DFT results

Crystal, Symmetry, Method, Formation energy from the elements [eV per atom]
WNbSe4, Cm, PBE+D3(BJ), -0.70
NaRbS3, Cmc21, DFT-PBEsol, -0.75